First-principles data

compound & case & theory & remark & result \\
\hline
adsorbate-free Si(001)-(2×1) & reaction PH3(g) → PH2* + H* (dissociative adsorption; PH2 goes to the Si atom and H to the Ge atom) at neighbouring atoms of two dimers in one row (bare Si and bare Ge), periodic surface cell, 2.36 nm² & transition-state theory on HSE06-D3(BJ)//r²SCAN+rVV10 & r2SCAN+rVV10 missed its lab check on barriers; a state with two lone dangling bonds may have a lower, spin-polarized form & log10 k$_{ads}$→TS (k in s⁻¹) at 400 °C 7.9; log10 k$_{ads}$→TS (k in s⁻¹) at 600 °C 8.9; log10 k$_{ads}$→TS (k in s⁻¹) at 800 °C 9.6; log10 k$_{ads}$→TS (k in s⁻¹) at 1000 °C 10.1 \\
otherwise Cl-covered Si(001)-2×1 & reaction Si3H8(g) → SiH(SiH3)2* + H* (dissociative adsorption) at the two atoms of one dimer (bare Si and bare Si), 2.36 nm² cell & transition-state theory on rev-vdW-DF2//r²SCAN+rVV10 & r2SCAN+rVV10 missed its lab check on barriers & log10 surface reaction rate constant (s⁻¹, from the adsorbed state, 800 °C) 11.8; log10 surface reaction rate constant (s⁻¹, from the adsorbed state, 1000 °C) 12.0 \\